Simulation summary

Within DD-r2SCAN, a Pt interstitial defect in beta-N$_{4}$Si$_{3}$ (in its lowest form at each charge) (remark: not checked against measurements) is found to have a relaxation volume in charge state +1 with the Fermi level at the valence band maximum of 3.7 Å³ and a relaxation volume in charge state +1 with the Fermi level at the conduction band minimum of 5.9 Å³.

Within HSE06 hybrid DFT, a Ru-for-Si substitution in 3C-CSi (in its lowest form at each charge) (remark: not checked against measurements) is found to have a relaxation volume in charge state +1 with the Fermi level at the valence band maximum of 4.3 Å³, a relaxation volume in charge state +1 with the Fermi level at the conduction band minimum of 3.9 Å³, a minimum dE_f/dε over defect orientations for biaxial tensile strain in the (001) plane, q = +1, E$_{F}$ at the VBM of -92 meV/%, a maximum dE_f/dε over defect orientations for biaxial tensile strain in the (001) plane, q = +1, E$_{F}$ at the VBM of -62 meV/%, a minimum ∂E$_{form}$/∂ε over orientations, uniaxial tension along [110] with lateral relaxation, charge state +1, Fermi level at E$_{v}$ of -49 meV/% and a strain coefficient of the formation energy (tension positive) for uniaxial loading along [110] with free lateral relaxation, most positive over orientations, charge +1, Fermi level at E$_{V}$ of -33 meV/%.

An O-site vacancy in MgO (in its lowest form at each charge) was studied in r2SCAN meta-GGA (remark: not checked against measurements), where its relaxation volume in charge state +1 with the Fermi level at the valence band maximum equals 2.7 Å³ and its relaxation volume in charge state +1 with the Fermi level at the conduction band minimum equals 12.5 Å³.

N on O's site next to a vacancy of O in HfO2 (space group Pca21) (in the lowest form on its migration path) was studied in r2SCAN meta-GGA (remark: a rival form or path lies close; not checked against measurements), where its relaxation volume in charge state +1 with the Fermi level at the valence band maximum equals 1.4 Å³ and its relaxation volume in charge state +1 with the Fermi level at the conduction band minimum equals 3.2 Å³.